DFT results

| formula | case | functional | remark | result |
|---|---|---|---|---|
| a free-standing (011) film of 8 cation layers cut from polar orthorhombic (Pca21) ZrO2 | polar axis c, 1×2 cell, with 3 × (F⁻ added on the positive face and O replaced by F on the negative face) per 76 Å² cell | LDA on r²SCAN+rVV10 geometries | not checked against measurements; it may have no barrier to the lower form; only metastable | vacuum level at the polarization's positive face minus that at its negative face 0.37 eV |
| isolated slab with 6 metal-atom layers built from bulk ferroelectric Pca21 Hf0.5Zr0.5O2 in the (100) orientation | spontaneous polarization along c, Hf/Zr/Hf/Zr plane sequence, top and bottom surfaces each with 2 HF added per 26 Å² | HSE06 on r²SCAN+rVV10 geometries | not checked against measurements; sensitive to the arrangement of H | vacuum level at the polarization's positive face minus that at its negative face -0.20 eV; change in ionisation energy from the bare film (from the bulk band edge, mean of both faces) -0.23 eV |
| a free-standing (111) film of 5 cation layers cut from polar orthorhombic (Pca21) HfO2 | polar axis c, at +1.5% biaxial strain, with 1 × (OH⁻ added on the positive face and H⁺ added on the negative face) per 46 Å² cell | PBEsol on r²SCAN+rVV10 geometries | not checked against measurements; sensitive to the arrangement of H | vacuum level at the polarization's positive face minus that at its negative face 0.56 eV |